First-principles data

Calculations on an unsupported 12-cation-layer HfO2 (001) slab cleaved from the tetragonal P42/nmc phase (hkl relative to a 3.6 Å × 3.6 Å × 5.2 Å cell, unpassivated) with r²SCAN+rVV10 (remark: not checked against measurements) yield a surface energy (mean of both faces) of 1.78 J/m², an energy relative to the bulk monoclinic (P21/c) phase of 362.9 meV per cation, an energy of the crystal that it was cut from relative to the bulk monoclinic (P21/c) phase of 127.8 meV per cation and a magnitude of the difference between its faces' vacuum levels of 0.00 eV.

Calculations on a freestanding (-111)-oriented monoclinic Hf0.5Zr0.5O2 (P21/c) thin film with a thickness of 6 cation layers (alternating Hf and Zr planes, bare surfaces) with r²SCAN on r²SCAN+rVV10 geometries (remark: not checked against measurements) yield a surface energy (mean of both faces) of 1.20 J/m², an energy relative to the bulk monoclinic (P21/c) phase of 273.5 meV per cation and a magnitude of the difference between its faces' vacuum levels of 0.01 eV.

With r²SCAN+rVV10, we obtain for a free-standing (010) film of 6 cation layers cut from antipolar orthorhombic (Pbca) ZrO2 (indexed on a 10.1 × 5.3 × 5.1 Å cell, bare) (remark: not checked against measurements) a surface energy (mean of both faces) of 1.98 J/m², an energy relative to the bulk monoclinic (P21/c) phase of 547.0 meV per cation, an energy of the crystal that it was cut from relative to the bulk monoclinic (P21/c) phase of 21.0 meV per cation and a magnitude of the difference between its faces' vacuum levels of 0.00 eV.

With r²SCAN on r²SCAN+rVV10 geometries, we obtain for a free-standing (010) film of 4 cation layers cut from brookite (Pbca) TiO2 (indexed on a 9.2 × 5.4 × 5.1 Å cell, bare) (remark: not checked against measurements) a surface energy (mean of both faces) of 1.05 J/m² and a magnitude of the difference between its faces' vacuum levels of 0.00 eV.